Computed values

perovskite LaTiO3 (Pnma), zirconium replacing titanium (Zr_Ti), 1 in every 8 substituted
functional: r2SCAN
remark: doubtful: the cells may be in different spin or electronic states, so their differences needn't come from the stated change
electronic DOS in a window of about ±0.4 eV centered on the Fermi energy: 0.488 states/eV per atom

Nb5S2 (P-1), neutral sulfur vacancy defect (Vac_S), 28-atom supercell
functional: HSE06
electronic DOS in a window of about ±0.4 eV centered on the Fermi energy: 0.515 states/eV per atom

Sn2Si9C (P3m1), neutral silicon vacancy defect (Vac_Si) (site 1 of 9), 36-atom supercell
functional: HSE06
remark: doubtful: a label or description may not fit the structure that was computed
electronic DOS in a window of about ±0.4 eV centered on the Fermi energy: 0.114 states/eV per atom

SnSi4C3Ge2 (P3m1), nitrogen replacing carbon (N_C) (next to 1 Si), 1 in every 9 substituted
functional: r2SCAN
electronic DOS in a window of about ±0.4 eV centered on the Fermi energy: 0.193 states/eV per atom